First-principles data

formula	space group	system	functional	remark	result
bare Ru(0001)	-	reaction [C4H9S]* + MoO2Cl2 → Cl* + [C4H9S]MoO2Cl* at a full inhibitor layer of butanethiol (bound by BuSH → C4H9S* + ½ H2; 5.7 per nm²), 1.57 nm² cell, gas at 10 Pa	transition-state theory on r²SCAN+rVV10	not checked against measurements; from a constrained structure, not a true saddle; the top may be a constrained point on the way into the layer; with estimated vibrations	log10 of the pre-exponential factor for the reaction from the adsorbed state in s⁻¹ at 400 °C 12.2; log10 of the surface reaction rate constant relative to the adsorbed state, k in s⁻¹, T = 400 °C -6.7
isolated system of one neutral silicon atom and one neutral indium atom	-	lowest electronic state found, classical scattering by the repulsive part of the potential, by centre-of-mass energy	scalar-relativistic LDA	not checked against measurements	diffusion cross section at 100 eV 3.78 Å²; diffusion cross section at 300 eV 2.32 Å²; diffusion cross section at 1000 eV 1.20 Å²; diffusion cross section at 3000 eV 0.573 Å²
C$_2$H$_5$ on Al/Co-terminated CoAl(110)	-	-	rev-vdW-DF2	-	minimum bond length from adsorbed-species carbon to surface cobalt 2.19 Å; minimum bond length from adsorbed-species carbon to surface aluminum 2.20 Å; longest C–H bond in the adsorbed species 1.14 Å; adsorbate C–C bond length 1.55 Å
gaseous TeCl(SMe)	-	name: chloro(methanethiolato)tellurium	ωB97M-V without VV10//ωB97X-D3(BJ)	-	permanent dipole moment (PDM) 2.39 D
Ti2CN	I41/amd	Co on Ti's site, an ordered alloy	DFT-r2SCAN	not checked against measurements	defect formation energy of dissolved Co, chemical potentials fixed by bulk Co and bulk Ti 4.34 eV
amorphous InGaZnO_x (In/Ga/Zn molar ratio 5/1/3)	-	O atom (bonded to 2 In and 2 Zn; 3.51 Å from the defect) at interstitial H (charge -1; as a hydroxyl; nearest metals Ga at 2.4 Å, Ga at 2.5 Å, In at 2.6 Å, Zn at 3.0 Å and In at 3.1 Å)	DFT-r2SCAN	such values missed their lab check; a learned potential made the glass; it may ionize in a larger cell; metals trap two of the electrons, and in HSE06 such forms are almost never as stable as charge +1; includes a lasting rearrangement of the glass	¹⁷O quadrupole coupling C_Q (eQV_zz/h) 3.80 MHz; asymmetry parameter η of the electric field gradient tensor 0.34
the gas-phase ion-pair formation e⁻ + Zn(NHMe)2 → Zn(NHMe)⁻ + NHMe⁺ (rearranged) + e⁻	-	-	r²SCAN-D4//ωB97X-D3(BJ)	not checked against measurements	0 K thermochemical threshold energy 8.04 eV
Si	-	nearest-neighbor $\mathrm{Se_{Si}}$–$\mathrm{V_{Si}}$ pair, net spin 1 μB at charge +1 and 2 μB at charge 0	DFT-r2SCAN	the spin is unsure; such values missed their lab check	emission linewidth at 0 K for electron capture by the +1 charge state 0.12 eV
WOF$_2$/t-WSi$_2$(112) (Si-terminated)	-	-	detailed balance with unit sticking on optB88-vdW//rev-vdW-DF2	the same calculation in rev-vdW-DF2 missed its lab check on binding energies; some starts fell apart, so it may be short-lived	log10 of the desorption rate constant in s⁻¹ at 200 °C -17.3; log10 of the desorption rate constant in s⁻¹ at 300 °C -11.1; log10 of the desorption rate constant in s⁻¹ at 400 °C -6.8
solid Ga(iPr-guan)(NMe2)2	-	molecular crystal, space group P21/c, 4 formula units per primitive cell	rev-vdW-DF2	this method missed its lab check on differences between like compounds; this functional's sublimation energies depend on the pseudopotentials	electronic sublimation energy (no vibrational corrections) 116.2 kJ mol⁻¹; ΔH$_{sub}$(298 K) estimated as ΔE$_{static}$ − 2RT 111.2 kJ mol⁻¹; ΔE (crystal → unrelaxed gas-phase molecules) 122.8 kJ mol⁻¹; energy of the gas-phase optimised molecule relative to the isolated molecule in its crystal conformation -6.6 kJ mol⁻¹
NH$_2$/NH-terminated β-Si$_3$N$_4$(0001) (6.0 NH$_2$ nm⁻², 6.0 NH nm⁻²)	-	band of the bend of CH bonded to two C and Hf (the 4th highest in wavenumber of 5 such; 5 modes per cell) at the reacting site after the step N-H* + Hf(MeCp)2Me(OMe) → N-Hf(MeCp)2(OMe)* + CH4, 1.5 nm² cell	r²SCAN+rVV10	the product may have lower forms	fraction of the band's vibrational character from the assigned motion 69 %
the reaction Co(CH3C(O)CHC(CH2)O)* → Co* + CH3C(O)CHC(CH2)O* on Si-terminated CoSi2(111)	-	-	r²SCAN+rVV10//rev-vdW-DF2	the same calculation in rev-vdW-DF2 missed its lab check; the saddle has no imaginary mode on a rigid slab; the surface itself rearranges; the barrier may be too low, as DFT didn't follow the whole path	transition-state energy relative to the adsorbed reactant 0.84 eV
vacant O site near the interface of orthorhombic-phase Hf$_{0.5}$Zr$_{0.5}$O$_2$(100) on amorphous SiO$_2$	-	0.3 Å into the orthorhombic Hf0.5Zr0.5O2 from interface 1, at a site bonded to 1 Hf + 1 Si + 1 Zr	HISS	one site in one model; the same calculation in HSE06 missed its lab check	effective correlation energy U_eff at charge state +1 -1.53 eV; effective correlation energy U_eff at charge state 0 1.94 eV; effective correlation energy U_eff at charge state -1 0.08 eV
full-Heusler Ni$_2$HfSn	Fm$\bar{3}$m, cubic	r2SCAN structure	DFT-HSE06	-	ρ₀λ figure of merit in the constant-mean-free-path approximation 15.7 ×10⁻¹⁶ Ω m²
the reaction SiH2Cl* → SiHCl* + H* on Si-terminated HfSi(210) (axes b < c < a)	-	-	rev-vdW-DF2	not checked against measurements	energy of reaction with all species adsorbed separately 0.04 eV
amorphous Ga-Zn-O with Ga:Zn = 1:5	-	O atom (neighbours Ga at 1.85 Å (which has 4 O), Zn at 1.91 Å (4 O), Zn at 1.98 Å (3 O); 2.44 Å from the defect) at an O vacancy (charge 0; the missing O was bonded to 1 Ga and 3 Zn; nearest metals Zn at 1.3 Å, Zn at 1.6 Å, Zn at 1.8 Å, Ga at 2.3 Å and Zn at 3.3 Å)	DFT-r2SCAN	not checked against measurements; a learned potential made the glass; with the core hole its sign may differ	initial-state O 1s core-level binding energy shift relative to the O average in the defect-free film -0.14 eV; initial-state chemical shift of the O 1s XPS binding energy from the same atom's defect-free value 0.28 eV
interstitial H near the interface of SiO$_2$ on Si$_{0.5}$Ge$_{0.5}$(001) strained to Si	-	2.1 Å into the Si0.5Ge0.5 from interface 1, bonded to 2 Si at charge +1, bonded to 1 Si at charge -1	DFT-r2SCAN	one site in one model; one charge is only metastable; includes a wider rearrangement of the stack; its depth differs with its charge; the same calculation in HSE06 missed its lab check	trap energy E$_T$ − E$_V$ for the 0/-1 transition, with respect to the Si$_{0.5}$Ge$_{0.5}$ valence band -0.06 eV
the first transition state in the aqueous cleavage of the Si-O bond of Si(OSiH3)(OH)F-OSiH3 (a cluster model of SiO2) by acid hydrolysis with H3O⁺	-	3 further explicit waters, etchant at 1 mol/L, associative path; at this point: Si-O forms	ωB97M-V/SMD//B3LYP-D4	-	Wiberg bond index of the Si–O bond to the leaving group 0.72; IAO partial charge of the central Si 1.96 e; IAO atomic charge on the departing O atom -1.02 e; forming-bond Si–O Wiberg index 0.21
isolated Sb adatom on free-standing single-layer antimonene (β phase)	-	-	DFT-HSE06	depends on the cell's size; not checked against measurements	E$_{form}$ of the neutral state, Sb-rich limit (μ_Sb = bulk Sb) 1.27 eV; formation energy when neutral (with Sb from the monolayer itself) 1.21 eV
quartz (SiO$_2$)	P3$_2$21, trigonal	$\mathrm{Cr_{Si}}$ defect, charge +1, spin 1/2, about C2 symmetry, nucleus: Si with 4 O at 1.59 to 1.67 Å, 3.17 Å from the atom with the most spin, mean of 2 alike	DFT-HSE06	-	∫(ρ↑ − ρ↓) dV over the atom's Voronoi cell 0.003 electrons; net p-electron spin within the atom's projector augmented-wave sphere 0.001 electrons; integrated d spin density inside the atomic PAW sphere 0.001 electrons
MoP	P$\bar{6}$m2, hexagonal	suspended (10$\bar{1}$0)-oriented film, 0.84 nm in thickness,, 6 atomic layers, unlike faces with the top one P-terminated, with 9.7 Cl atoms/nm² adsorbed in an ordered layer on the top face	DFT-r2SCAN	-	relaxed interlayer distance between layers 1 and 2 from the top 1.053 Å; relaxed interlayer distance between layers 2 and 3 from the top 1.861 Å; relaxed interlayer distance between layers 3 and 4 from the top 0.955 Å
am-InGaZnO$_4$	-	O atom (bonded to 2 In and 2 Zn; 2.61 Å from the defect) at an O vacancy holding one H (charge +1; as H on metal; the missing O was bonded to 1 In and 2 Ga; nearest metals Ga at 1.9 Å, Ga at 2.1 Å, In at 2.3 Å, Zn at 2.8 Å and Zn at 3.1 Å)	LAK on r²SCAN geometries	such values missed their lab check; a learned potential made the glass; includes a lasting rearrangement of the glass	¹⁷O quadrupole coupling C_Q (eQV_zz/h) -1.90 MHz
RhAl film grown by thermal ALD from successive RhF$_6$, AlI$_3$ and H$_2$ exposures, in that order, on Al/Rh-terminated RhAl(110)	-	doses: 10 Pa for 2 s then 100 Pa for 10 s then 100 Pa for 10 s, with 5 s purges	a mean-field microkinetic model on rev-vdW-DF2 (worse than guessing on published processes)	this model missed its lab check; saturation is unsure, as dense layers rebuild the surface; rests on which adsorbates are assumed to crowd each other; the precursor may go on decomposing, so the real window may end far lower; the film may be impure; by-products leave only because the model's crowding weakens their binding; the window has gaps; a dose's limit may be the assumed depth at some temperatures; near this end, the outcome rests on a by-product's vapour pressure, which is very unsure	atomic layer deposition window, upper temperature (scanned 50–400 °C) 400 °C
L12 Al$_3$Sc	Pm$\bar{3}$m, cubic	$\mathrm{Mo_{Al}}$ defect	DFT-r2SCAN	not checked against measurements	trace of the relaxation volume tensor 2.6 Å3; (dE_f/dε_∥)_min over orientations, (001) biaxial strain, tension positive -48 meV/%; largest (most positive or least negative) strain derivative of the formation energy among defect orientations, (001) biaxial tension 24 meV/%; lowest slope of formation energy vs. tensile strain among defect orientations, uniaxial stress along [100] -49 meV/%; strain derivative of the defect formation energy for uniaxial stress along [100] (tensile strain positive), maximum over defect orientations 10 meV/%